Computed values

- CaMgAu₆ intermetallic (P4/mmm): r²SCAN Im ε_inter at ħω = 3 eV 6.0, Im ε_inter at ħω = 5 eV 4.6
- gold antimonide (Au₃Sb₂) (Ibam): r²SCAN energy width ΔE of the hyperbolic window 0.00 eV, average interband ε₂ between 800 and 2500 nm 47